At the r2SCAN level, a neutral missing Ga atom in CaGa2P2 in P6_3/mmc, #194 (Ga-rich limit) shows an E_f of 2.20 eV.
According to r2SCAN, the (0001) surface of Ho5Tl3 in P63/mcm has a work function of 3.10 eV.
At the r2SCAN level, La2TiPd9 (112) in P4/mmm, #123 shows a surface formation energy of 1.41 J m⁻².
According to r²SCAN+rVV10, ZnAuB4C16N16 in C2/m, #12 has a cell volume per atom of 15.3 Å³ per atom.
According to r2SCAN, NaLaMgTeO6 in P21/m has a cell volume per atom of 12.1 Å³ per atom.
According to r²SCAN+rVV10, Pb2CdBr6 in P-3, #147 has a cell volume per atom of 31.2 Å³ per atom.
At the PBEsol level, CaHf3N4 in P6_3/mmc, #194 shows a calculated band gap of 0.00 eV.
According to HSE06, hexagonal La2O2S in P-3m1 has a calculated lowest direct bandgap of 4.42 eV and a calculated band gap including spin-orbit coupling of 4.05 eV.
At the r2SCAN level, monoclinic aluminum niobate shows a bulk modulus B of 193 GPa.
At the r2SCAN level, Zr3ZnO in Cmcm, #63 shows a modulus of elasticity in shear of 81 GPa and a modulus of elasticity in tension of 205 GPa.
At the r²SCAN+rVV10 level, IrS4 in P2_1/c, #14 shows a net spin moment of 0.00 μB/atom.
At the DD-RSH-CAM with spin-orbit coupling level, Cu2MgSiSe4 in I-4, #82 shows a calculated lowest direct band-to-band transition energy minus band gap in DD-RSH-CAM of 0.00 eV.
According to vdW-DF-cx, SnSi4Te4Se in R3m, #160 has a formation energy per atom of 0.05 eV/atom.
At the r2SCAN level, Mn6Co5Ge in Imm2, #44 shows a mean energy for a set of vacant lattice sites of 1.55 eV.
At the r2SCAN level, Ac5C2Br9 in P-1, #2 shows a modulus of elasticity in shear of 14 GPa and a modulus of elasticity in tension of 37 GPa.
At the r²SCAN+rVV10 level, RbCaAs in P4/nmm, #129 shows a minimum swap energy ΔE_swap over pairs of unlike atoms of 2.50 eV.
According to r2SCAN, CeRuSn in C2/m, #12 has a bulk modulus B of 87 GPa.
According to r2SCAN, BaMgO2 in P3_121, #152 has a self-trapping energy of the hole polaron of 0.54 eV, a hole polaron level above the VBM of 1.45 eV and a depth of the small hole polaron state localised on oxygen of 1.45 eV.
According to r2SCAN, Gd2CF2 in P-3m1, #164 has a modulus of elasticity in shear of 68 GPa and a modulus of elasticity in tension of 170 GPa.
According to r2SCAN, eight-layer shifted hexagonal perovskite Ba8CoNb6O24 (0001) has a r2SCAN-calculated fluorine adsorption energy ΔE_F of 0.676 eV.
At the r2SCAN level, YPt5Si (112) in P4/mmm, #123 shows a work function of 4.81 eV.
According to r2SCAN, TbO(NO3) in Aem2, #39 has a cell volume per atom of 12.7 Å³ per atom.
According to optB86b-vdW, YInSe3 in R3m, #160 has a cell volume per atom of 28.6 Å³ per atom.
At the r2SCAN level, η′-Cu6Sn5 (pH: 0) shows an electrode potential for H adsorption calculated with r²SCAN of -0.05 V and a hydrogen electrosorption valency γ (r²SCAN meta-GGA) of 1.
At the r²SCAN+D4 level, Ag4Ta7NbF48 in P1 (remark: the magnetic order is undecided) shows a largest atom-resolved magnetic moment of 0.63 μB and a saturation magnetization of 0.05 T.
According to r²SCAN+rVV10, BTe in P6_3/mmc, #194 has a bulk modulus B of 42 GPa.
According to r2SCAN, Rb8Li8Mg7MoO16 in P1 has a net spin moment of 0.00 μB/atom.
According to r2SCAN, Ni32SiN16 in I4/mmm, #139 (spin-restricted) has a cell volume per atom of 9.3 Å³ per atom.
At the the study of doping limits (r²SCAN, against HSE06's band edges) level, pyrite-type MgSe2 in Pa-3, #205 shows an E_CBM − E_pin for n-type doping of 0.82 eV, a p-type dopability limit above the valence band edge of -0.10 eV and a lesser of the p-type doping limit above EV and the n-type doping limit below EC of -0.10 eV.
At the the study of adsorption in BEEF-vdW (on RPBE's structures) level, Tm5Ir4Ge10 (110) in P4/mbm, #127 shows a Bayesian error estimate σ for the adsorption energy of hydrogen (BEEF-vdW) of 0.08 eV, a σ(E_ads) of CO from the BEEF-vdW ensemble of 0.19 eV and a σ_BEEF-vdW(ΔE_ads(H) − ΔE_ads(CO)) of 0.17 eV.
At the r²SCAN+rVV10 level, Sc3Sb in Cmcm (remark: the magnetic order is undecided) shows a largest atom-resolved magnetic moment of 0.28 μB, a saturation magnetization of 0.12 T, an absolute spin polarisation at the Fermi level of 24 % and an energetic preference for ferromagnetism over the lowest-lying alternative ordering of 0.4 meV per magnetic atom.
At the RPBE level, Y3AsS2 (01-12) in P-3m1, #164 shows an E_ads(H) from RPBE of 0.12 eV, a RPBE-calculated adsorption energy E_ads for OH of -1.36 eV and an E_ads(H) − E_ads(OH) (RPBE) of 1.48 eV.